First-principles data

When the surface reaction CH2C* + O* ⟶ CHC* + OH* on the Mo(321) slab is calculated with harmonic transition-state theory on optB88-vdW//rev-vdW-DF2 (remark: the same calculation in rev-vdW-DF2 missed its lab check on barriers), the log10 of the site-normalized forward rate constant in s⁻¹ at unit coverages, 200 °C is 0.0, the log10 of the site-normalized forward rate constant in s⁻¹ at unit coverages, 300 °C is 2.4, the log10 of the site-normalized forward rate constant in s⁻¹ at unit coverages, 400 °C is 4.0 and the lg(k_rev/s⁻¹) at 300 °C, site-normalised, unit coverages is 2.6.
When H2O(ads) → OH(ads) + H(ads) on the Ru(10-15) surface is calculated with harmonic transition-state theory on rev-vdW-DF2 (remark: this method missed its lab check on barriers), the log10 kf(200 °C) in s⁻¹ is 8.8, the log10 kf(300 °C) in s⁻¹ is 9.4, the log10 kf(400 °C) in s⁻¹ is 9.8, the lg(k_rev/s⁻¹) at 300 °C, site-normalised, unit coverages is 2.0 and the common logarithm of the reaction probability per molecule striking the surface from the gas at 300 °C is 0.0.